## alpha-Sr₂CrO₄ (I4/mmm, tetragonal)
DFT (r2SCAN) results
heat of formation: -2.81 eV atom⁻¹

## Ge₈Te₇S (R3m, rhombohedral)
r2SCAN+rVV10 results
max. principal κL (300 K, BTE, r2SCAN): 2.13 W/m·K

## Ag₃In₂ (P3̄m1, trigonal)
DFT (r2SCAN) results
incompressibility: 75 GPa

## Zn2VO4 (P4122)
Meep, on r2SCAN+rVV10 with the gap of HSE06 results
ER of the wire-grid polarizer (WGP) at 365 nm: 3.1 dB
wire-grid transmission for the passed polarisation at 365 nm: 84 %

## ErNiSn₄ (Cmmm, orthorhombic), (150) facet, spin-paired calculation
DFT (r2SCAN) results
work function: 4.32 eV

## YBiO₄ (P2₁/c, monoclinic)
DFT (r2SCAN) results
calculated density: 7.66 g/cm^3
energy relative to the most stable decomposition products: -11 meV/atom
atomisation energy per atom: 5.17 eV atom⁻¹

## Zr2As3Se (P4mm)
DFT (r2SCAN) results
product λ⟨ω²⟩ of EPC constant and mean square phonon frequency in r2SCAN, with any SOC correction: 125 meV²
logarithmically averaged phonon energy ħω_log: 17.8 meV

## CdAl₄As₄S (R3m, rhombohedral), temperature: 300, mass of: Cd, mass: 200.6
Boltzmann equation in the hybrid HSE06, with Cd's mass set to 200.6 results
orientationally averaged κph at T = 300 K from the BTE with HSE06 force constants and an artificial mass for one element: 17.22 W/m·K
κL along the highest-κL direction with one element's mass modified (BTE, HSE06, 300 K): 23.19 W/m·K
phonon thermal conductivity κph in the lowest-κ direction at 300 K, from the Boltzmann equation with the HSE06 hybrid functional and a modified mass for one element: 5.27 W/m·K
κL,max/κL,min at 300 K (HSE06 phonon BTE, mass of one element altered): 4.40
average κL without isotope scattering at 300 K (HSE06 BTE, one element's mass modified): 17.46 W/m·K
phonon ⟨Γ/ω⟩ at 300 K (HSE06, BTE, modified mass for one element): 0.50 %

## Cu₃AsSe₃S (Cm, monoclinic)
DFT (r2SCAN) results
calculated density: 5.41 g/cm^3
energy relative to the most stable decomposition products: 13 meV/atom
atomisation energy per atom: 3.35 eV atom⁻¹
DOS at the Fermi level: 0.20 per eV per atom

## Sb₃Se₄ (C2/m, monoclinic), (001) facet
r2SCAN+rVV10 results
surface formation energy: 0.15 J/m^2

## K₄ThO₄ (C2/m, monoclinic)
DFT (r2SCAN) results
max. principal κL (300 K, BTE, r2SCAN): 6.02 W/m·K

## CaIn₂P₂ (P6₃/mmc, hexagonal)
hybrid DFT (HSE06) results
remark: without LO-TO splitting
top zone-centre optical mode: 306 cm⁻¹